Computed values

Q: What does LDA give for Zn4Te3Se in R-3m (remark: doubtful: it includes the strain energy of another functional's geometry)?
A: The formation energy referenced to the R-3m phases of ZnTe and ZnSe is 7.220 meV per atom.